Computed values

LaFeSnO5 in C2/c by r²SCAN+U+rVV10 => energy of formation -2.47 eV/atom
SrMnWO6 in P312 by r²SCAN+U => energy of formation -2.46 eV/atom
AlGeBi in P2/m by r²SCAN+rVV10 => energy of formation 0.05 eV/atom
LaBiO2 in P-3 by r²SCAN+rVV10 => energy of formation -2.52 eV/atom
AgBi2GaO5 in P4/nmm by r²SCAN+rVV10 => energy of formation -1.20 eV/atom
SrSc3As3 in P4/mmm by DFT (r2SCAN) => energy of formation -1.32 eV/atom
HgSnAs2 in Pmma by DFT (r2SCAN) => energy of formation 0.04 eV/atom
Ti5W3In2 in Cmmm by DFT (r2SCAN) => energy of formation -0.15 eV/atom